First-principles data

According to r2SCANh, WNiBiNaO₆ [#4] has a largest site-resolved magnetic moment of 1.70 μ_B, a saturation magnetization of 0.00 T and an energetic preference for ferromagnetism over the lowest-lying alternative ordering of -5 meV per magnetic atom.

At the r2SCAN+rVV10 level, cesium hydride [#221] shows a density of 4.16 g/cm3, a formation energy ΔE_cp relative to the most competing phases of -78 meV atom⁻¹ and a cohesive energy (E_coh) of 1.86 eV/atom. In the lab, CsH (B1, Fm-3m) shows a density of 3.4 g/cm³. In the lab, CsH (Fm-3m) shows a cohesive energy of 82 kcal/mol (atomization energy per formula unit).

According to G0W0@r2SCAN (with r2SCAN's spin-orbit coupling added), LuYO₄ [#8] has a smallest direct bandgap in single-shot GW (G₀W₀) with spin–orbit effects of 6.52 eV and a calculated energy difference between the lowest direct and fundamental quasiparticle gaps (G₀W₀ including spin–orbit coupling) of 0.16 eV.

According to r2SCAN, InMg₂N [#194] has a formation energy from the elements of -0.56 eV/atom.

According to r2SCAN+rVV10, LiGeO2F [P21/m] has a calculated band gap of 3.22 eV.

At the r2SCAN level, a (10-12) slab of ZrNi₂Si [#194] shows a surface formation energy of 2.24 J/m^2.

At the r2SCAN level, YLuCl₆ [#148] shows a formation energy from the elements of -2.58 eV/atom.

According to r2SCAN, a (110) slab of tantalum hemicarbide [#64] has a surface formation energy of 3.15 J/m^2.

At the r2SCAN level, Sr₃Ru₅O₁₇ [#2] shows a magnetic moment per atom of 0.00 μB per atom.

According to HSE06+D3, Sn3WTe3Se2 [Pc] has a volume per atom of 25.9 Å³/atom.

According to r2SCAN, Hg₉Rh₁₂Ru₃Pr₄B₈ [#183] has a formation energy from the elements of -0.45 eV/atom.

According to r2SCAN, half-Heusler RhTiSb has a magnetic moment per atom of 0.00 μB per atom.